Computed values

When AcCu<sub>3</sub>Cs<sub>2</sub>F<sub>12</sub> (R-3m, rhombohedral) is calculated with r2SCAN, the electron occupation of the 5p subshell per cesium atom is 5.9, the occupied Cs 5p band center relative to the Fermi level is -6.65 eV, the electron occupation of the 3d subshell per copper atom is 8.9, the occupied Cu 3d band center relative to the Fermi level is -3.18 eV, the electron occupation of the 6d subshell per actinium atom is 0.8 and the occupied Ac 6d band center relative to the Fermi level is -4.69 eV.